Computed values

Formula	Symmetry	System	Functional	Remark	Result
α-cristobalite SiO<sub>2</sub>(101) surface with 4.9 single silanol groups per nm²	-	band of the bend of SH bonded to Hf (mixed with the torsion of OH bonded to Si; one mode per cell) at the reacting site after the step O-HfCl3* + H2S → O-HfCl2(SH)* + HCl (earlier: HfCl4 binds at O-H and loses Cl as HCl), 1.6 nm² supercell	rev-vdW-DF2	such values missed their lab check in r2SCAN+rVV10; the product may have lower forms	harm. freq. 597 cm-1
free-standing (011) slab of polar orthorhombic (Pca21) HfO<sub>2</sub> with 8 cation layers	-	polar axis along c, under -3% biaxial strain, clean surfaces	r²SCAN+rVV10	not checked against measurements; it may have no barrier to the lower form; only metastable	average bond length d<sub>avg</sub> of O coordinated to 2 metal atoms at the surface with positive polarization charge 2.00 Å; mean net Bader charge of O coordinated to 2 metal atoms at the positive polar face -1.28 e; average bond length d<sub>avg</sub> of O coordinated to 3 metal atoms at the surface with positive polarization charge 2.13 Å; mean net Bader charge of O coordinated to 3 metal atoms at the positive polar face -1.33 e
bare Ru(0001)	-	reaction HfCp(NMe2)3 → C11H22HfN3* + H* (by C-H scission; HfCp(NMe2)3 = (cyclopentadienyl)tris(dimethylamido)hafnium) at a full inhibitor layer of trichloro(propyl)silane (bound by Si(nPr)Cl3 → SiC3H7Cl* + 2 Cl*; 1.3 per nm²), less one molecule per cell,, 1.57 nm² cell	r²SCAN+rVV10	the inhibitors move aside, over an unknown barrier	Bader net atomic charge of the reacting Ru at the saddle point 0.06 e; Bader net atomic charge of the reacting C at the saddle point 0.21 e; Bader net atomic charge of the reacting H at the saddle point -0.02 e
surface reaction between MoCl<sub>5</sub>* and SiH<sub>3</sub>* giving MoCl<sub>4</sub>* and SiH<sub>3</sub>Cl* on molybdenum (110)	-	-	r²SCAN+rVV10//rev-vdW-DF2	the same calculation in rev-vdW-DF2 missed its lab check; only an estimate, as no saddle converged; further bonds break past the saddle	ΔE‡ from the separately adsorbed reactants 0.72 eV
gas-phase dissociative ionization e⁻ + ZnMe(SH) → Zn(SH)⁺ + CH3 + 2 e⁻	-	-	PBE0-D3(BJ)//ωB97X-D3(BJ)	not checked against measurements	E<sub>th</sub> (thermochemical, 0 K) 11.22 eV
monoclinic Ga<sub>2</sub>O<sub>3</sub>	-	nitrogen on the oxygen site complexed with an oxygen vacancy, in the lowest-energy configuration along its migration path	DFT (PBEsol)	a rival form or path lies close; not checked against measurements	relaxation volume ΔV<sub>rel</sub> of the +1 charge state, Fermi energy at the valence band edge 3.6 Å³; charge-state +1 relaxation volume, Fermi level pinned to the conduction band edge 11.0 Å³
Si(100)-2×1 fully covered by H–Si–Si–OH dimers with the same orientation along the row	-	reaction O-H* + MoO2Cl2 → O-MoO2Cl* + HCl at a full inhibitor layer of (dimethylamino)trimethylsilane (bound by SiMe3(NMe2) + H* → SiC3H9* + C2H7N; 3.4 per nm²), less one molecule per cell,, 1.18 nm² surface unit cell	r²SCAN+rVV10	an unconfirmed saddle	H–Cl distance of the forming or breaking bond in the activated complex 1.40 Å; Mo–O distance of the forming or breaking bond in the activated complex 2.00 Å; O–H distance of the forming or breaking bond in the activated complex 1.48 Å; Mo–Cl distance of the forming or breaking bond in the activated complex 2.68 Å
underdense amorphous InGaZnO<sub>4</sub> of density 5.24 g/cm³	-	O atom (bonded to 2 In, 1 Ga and 1 Zn; 3.24 Å from the defect) at an O vacancy (charge 0; the missing O was bonded to 2 In and 1 Ga; nearest metals In at 1.7 Å, In at 1.8 Å, Ga at 2.2 Å, Ga at 2.9 Å and In at 3.4 Å)	r2SCAN meta-GGA	such values missed their lab check; a learned potential made the glass	¹⁷O quadrupolar coupling constant C_Q -1.74 MHz; electric field gradient asymmetry parameter 0.51
CdS	F-43m	inclusion of four hexagonally stacked layers on (111), for the two interfaces together	PBEsol on r²SCAN geometries	-	electron potential energy discontinuity at the fault, positive if higher on the cation-face side 0.130 eV
beta-Si<sub>3</sub>N<sub>4</sub>	-	carbon in an interstitial position, Cs geometry, charge q = +3	RPBE at r²SCAN's lattice	-	mean C–N distance (defect C to 3 N neighbours) 1.440 Å
Rh	Fm-3m	free-standing 1.1 nm thick (111) film, 5-atomic-layer slab, ordered H adsorption on the top side at a coverage of 8 × 10¹⁴ atoms/cm²	RPBE on rescaled r²SCAN geometries	functionals differ widely on its moments	maximum atomic magnetic moment 0.00 μ_B
C-doped antipolar orthorhombic Pbca Hf<sub>0.5</sub>Zr<sub>0.5</sub>O<sub>2</sub> with 6.25% of the cation sites occupied by C	-	zero stress, one Hf<sub>15</sub>Zr<sub>15</sub>C<sub>2</sub>O<sub>64</sub> special quasirandom structure (SQS)	r2SCAN meta-GGA	not checked against measurements	energy relative to the polar orthorhombic Pca2_1 phase -6.0 meV per formula unit
amorphous indium gallium zinc oxide with an atomic ratio of In:Ga:Zn = 5:1:3	-	H atom (of a hydroxyl; nearest O at 1.082 and 1.38 Å; its O has Ga at 1.95 Å (which has 4 O), Zn at 1.96 Å (4 O), In at 2.43 Å (5 O)) at interstitial H (charge -1; as a hydroxyl; nearest metals Zn at 2.4 Å, Ga at 2.5 Å, In at 2.6 Å, In at 2.7 Å and In at 2.8 Å)	LAK on r²SCAN geometries	such values missed their lab check, which had only other elements; a learned potential made the glass; metals trap two of the electrons, and in HSE06 such forms are almost never as stable as charge +1	²H quadrupole coupling C_Q (eQV_zz/h) 0.060 MHz; electric field gradient asymmetry parameter 0.17
otherwise H-covered 4H-SiC(000-1) with bilayer steps	-	reaction SiHCl3(g) → SiCl3* + H* (dissociative adsorption; SiCl3 goes to the C atom and H to the Si atom) at an atom of a step's edge and a top atom bonded to it (bare Si and bare C), 2.62 nm² cell	r²SCAN+rVV10	-	Bader net atomic charge on the reacting C atom, transition state -2.71 e; Bader net atomic charge on the reacting H atom, transition state -0.68 e
Me-amd adsorbed on Al/Ni-terminated NiAl(110) precovered with 4.9 CN per nm²	-	1.64 nm² cell, Me-amd: N,N'-dimethylacetamidinate	rev-vdW-DF2	this method missed its lab check on clean surfaces	formation energy referenced to gas-phase CH<sub>4</sub>, NH<sub>3</sub> and H<sub>2</sub> 2.79 eV
CuAl	C2/m	Al excess of 0.2 at.%, monoclinic cell setting with β = 125°	r²SCAN + transition-state theory with r²SCAN vibrations	this method missed its lab check on diffusion in compounds; leaves out a mechanism that could be faster; a lower path may exist	Arrhenius activation energy of the a-axis net-transport diffusion coefficient (not the tracer one) of Cu at 300 °C 1.60 eV; log₁₀ of the a-axis Cu diffusivity for net mass transport (not the tracer diffusivity) in cm²/s at 100 °C -23.9; log₁₀ of the a-axis Cu diffusivity for net mass transport (not the tracer diffusivity) in cm²/s at 300 °C -16.3; log₁₀ of the a-axis Cu diffusivity for net mass transport (not the tracer diffusivity) in cm²/s at 400 °C -14.2; D<sub>0</sub> of Cu along the a axis for net transport (not tracer diffusion) 0.006 cm²/s; activation volume of the non-tracer, net-transport diffusivity of Cu in the [100] direction 0.60 atomic volumes
an extra Nb atom in amorphous Ti42C17N41	-	relaxed from the largest voids, mean over sites	PBEsol on r²SCAN geometries	the same calculation in r2SCAN missed its lab check; a learned potential made the glass; single hops understate the barrier to diffusion	minimum single-hop barrier 1.53 eV; solution energy at the saddle point of the lowest-barrier hop, relative to bulk Nb -0.02 eV
substrate-free ZrO<sub>2</sub> film 8 cation layers thick, cut parallel to the (100) plane of the tetragonal P42/nmc crystal	-	indexed with a = 3.6 Å, b = 3.6 Å, c = 5.2 Å, coverage of 1 HF per 37 Å² on each surface	r²SCAN+rVV10	not checked against measurements	effective CN in cation plane 1, numbered from the surface inward and averaged over both faces 5.7; effective CN in cation plane 2, numbered from the surface inward and averaged over both faces 6.9; effective CN in cation plane 3, numbered from the surface inward and averaged over both faces 6.5; effective CN in cation plane 4, numbered from the surface inward and averaged over both faces 6.6
Ta<sub>2</sub>C	P-3m1	diffusion of interstitial ruthenium	r2SCAN meta-GGA	not checked against measurements; a lower, disordered structure isn't counted	barrier to migration parallel to the (001) plane 2.30 eV; migration barrier in all three dimensions 3.21 eV; E<sub>sol</sub> of Ru at the highest saddle point (μ_Ru = E<sub>bulk</sub>) 8.94 eV
reaction Sc(Me-amd)2* → Sc(CH3NC(CH3)NCH2)(Me-amd)* + H* on Al/Sc-terminated Al3Sc(111)	-	Me-amd: N,N'-dimethylacetamidinate	r²SCAN+rVV10//rev-vdW-DF2	the same calculation in rev-vdW-DF2 missed its lab check	barrier height from the adsorbed reactant to the transition state 1.00 eV
α-Al<sub>2</sub>O<sub>3</sub>	R-3c	hydrogen in an interstitial position, charge 0, spin 1/2, about S6 symmetry, nucleus: Al with 6 O at 1.85 to 1.97 Å, 5.51 Å from the atom with the most spin, mean of 6 alike	HSE06 hybrid DFT	this charge is never the stable one; the isotropic part lacks core polarization	aluminum-27 A-tensor principal value closest to zero 1.06 MHz; principal ²⁷Al hyperfine coupling of second-largest magnitude 1.09 MHz; aluminum-27 A-tensor principal value with the largest magnitude 1.48 MHz
bare Ge(100), with buckled dimers (p(2×2))	-	reaction HfCl3* → HfCl2* + Cl* (further dissociation; following HfCl4 → HfCl3* + Cl*; the grafted Hf is bonded to two Ge of the surface), 1.28 nm² cell	rev-vdW-DF2//r²SCAN+rVV10	not checked against measurements; other bonds change too	E<sub>rxn</sub> 0.41 eV
AlEt3 adsorbed on bare rutile SnO2(110)	-	coverage 0.78 per nm², reacted: split into AlC2H5 (on O) and C4H10 (unbound), 2 Al-C bonds opened and 1 C-C bond formed	rev-vdW-DF2//r²SCAN+rVV10	not checked against measurements; electrons probably enter the slab's conduction band, so it's sensitive to the cell and method; depends on the slab's thickness; counts from the monomer, though the vapour can be largely dimers; other products may be lower	E<sub>ads</sub> for reactive adsorption from the gas phase (negative if exothermic) -4.90 eV
scission of SiHCH2CHCH2* into SiCH2CHCH2* and H* on the (011) face of IrSi terminated by Si (axes b < a < c)	-	-	rev-vdW-DF2	-	r(Si···H) of the scissile bond in the transition structure 2.02 Å; imaginary frequency of the transition state (magnitude, rigid slab) 338 cm-1; total net Bader charge of the adsorbed species in the TS geometry -0.28 e; ZPVE correction to the forward barrier height -0.07 eV
adsorbed N<sub>2</sub>O on clean CoSi<sub>2</sub>(111) with a Si–Co–Si triple layer as the outermost layer	-	intact molecule, surface coverage 0.91 nm^-2	rev-vdW-DF2	not checked against measurements; at best metastable, as a reacted form is lower in r2SCAN+rVV10	adsorption energy E<sub>ads</sub> (negative = exothermic) -1.34 eV
Pt adatom on free-standing O-doped 1H-MoS<sub>2</sub> monolayer (one upper-face S replaced by O)	-	-	rev-vdW-DF2 on r²SCAN+rVV10 geometries	not checked against measurements	E<sub>b</sub>(top→bottom) through the sheet, referenced to the landing site 4.71 eV; crossing barrier from the lower face to the upper face, with the landed adatom as initial state 4.94 eV
a-SiO_x with x = 1.75 (simulation cell: Si<sub>40</sub>O<sub>70</sub>)	-	one H2O molecule, at the migration bottleneck of one glass model, inside a ring with 7 Si and 6 O members, centred 2.37 Å from the nearest atom before gas insertion, tightest contact 1.94 Å from guest H to host O	r²SCAN+rVV10	the glass is a bond-switching model	length of the diffusive jump over the energy barrier 3.1 Å; max. net displacement of a matrix atom in the diffusion jump 0.3 Å; single-hop migration barrier from the shallower site (coarser settings) 0.18 eV; energy barrier for that single jump from its lower-energy side at coarser settings 0.43 eV
cubic rocksalt (B1) GaN with 4.17% antimony substitution on the cation sublattice	-	zero stress, one Ga<sub>46</sub>Sb<sub>2</sub>N<sub>48</sub> special quasirandom structure (SQS)	DFT-LDA	the same calculation in r2SCAN+rVV10 missed its lab check; an electronic state is unsure; a structure has almost no gap, so the k-mesh may be too coarse	energy referenced to the wurtzite polymorph 810.2 meV per formula unit
BaHg	Pm-3m	-	r²SCAN + Boltzmann transport with electron-phonon scattering	this method missed its lab check	phonon-limited electrical resistivity at 295 K 22.4 uOhm cm; electron mean free path λ at 295 K, from the ρλ product and the phonon-limited resistivity 6.44 nm
gaseous tetraisopropoxozirconium (Zr(OiPr)4)	-	Zr atom (bonded to 4 O), free molecule	r²SCAN+rVV10	-	distance from Zr to its nearest bonded O neighbour 1.93 Å; largest bonded Zr–O distance 1.94 Å
antipolar Pbca ZrO<sub>2</sub> co-doped with 6.25% La and 6.25% Al on the cation sublattice and charge-compensated by 3.12% vacancies on the O sublattice	-	zero stress, one Zr<sub>28</sub>La<sub>2</sub>Al<sub>2</sub>O<sub>62</sub> special quasirandom structure (SQS)	r2SCAN meta-GGA	not checked against measurements	smallest pseudocubic lattice constant 5.084 Å; intermediate edge length of the pseudocubic cell 5.139 Å; largest pseudocubic lattice parameter 5.227 Å
neutral Zn atom interacting with a neutral Ta atom in vacuum	-	state: lowest found, energy reference: free atoms	scalar-relativistic ωB97M-V	not checked against measurements; lacks spin-orbit coupling, which matters here	interaction energy ΔE<sub>int</sub> at 1.6 Å 12.75 eV; interaction energy ΔE<sub>int</sub> at 1.8 Å 6.011 eV; interaction energy ΔE<sub>int</sub> at 2 Å 2.565 eV; interaction energy ΔE<sub>int</sub> at 2.2 Å 0.939 eV; interaction energy ΔE<sub>int</sub> at 2.4 Å 0.216 eV; interaction energy ΔE<sub>int</sub> at 2.6 Å -0.078 eV